r2SCAN+rVV10 gives B2O2S [No. 4] a volume of 14.5 Å³/atom.

r2SCAN+U gives Cu2MnTiO6 [No. 11] a net magnetic moment of 0.00 μB/atom.

r2SCAN predicts that FeRuPd2Al4 [No. 123] has a shear modulus of 92 GPa and a Young's modulus of 235 GPa.

r2SCAN predicts that Ti3CrC4 [No. 65] (remark: the magnetic order is undecided) has a largest atomic moment of 1.72 μB, a magnetisation of 0.26 T, a size of the spin polarisation at Fermi level of 44 % and a lead of parallel spins over the best other order of 1 meV per magnetic atom.

r2SCAN predicts that NdYSc2O6 [No. 105] has a density of 5.49 g/cm³ and an energy above competing phases of 38 meV/atom.

r2SCAN predicts that YNbO3 [No. 1] has a net magnetic moment of 0.00 μB/atom.

r2SCAN+rVV10 gives FeSnSe3 [No. 11] a largest atomic moment of 3.22 μB, a magnetisation of 0.00 T, a size of the spin polarisation at Fermi level of 0.00 % and a lead of parallel spins over the best other order of -130 meV per magnetic atom.

r2SCAN+rVV10 gives Cs4Pb8Sn [No. 107] a bulk modulus of 12 GPa.

r2SCAN+U gives Cu2FeCrO4 [P2/m] a formation energy of -1.51 eV/atom.

r2SCAN+rVV10 gives AgBi3 [No. 64] a net magnetic moment of 0.00 μB/atom.

r2SCAN gives Sr2Ga3Si4 [No. 11] a net magnetic moment of 0.00 μB/atom.

PBEsol predicts that La2BeGeSiB [P63mc] has a formation energy of -0.57 eV/atom.

r2SCAN+U+rVV10 predicts that MnFeGeO4 [No. 62] has a largest atomic moment of 4.23 μB, a magnetisation of 0.00 T and a lead of parallel spins over the best other order of -23.9 meV per magnetic atom.

r2SCAN predicts that Mg14AlCr3O6(CO3)14 [No. 146] has an energy above competing phases of 42 meV/atom.

r2SCAN+rVV10 predicts that Au4S [No. 2] has a density of 14.09 g/cm³, an energy above competing phases of 34 meV/atom, a cohesive energy of 3.67 eV/atom and a states at Fermi level of 0.18 per eV per atom.

r2SCAN predicts that Hf2NbFe [R-3m] has a largest atomic moment of 2.46 μB and a lead of parallel spins over the best other order of -27 meV per magnetic atom.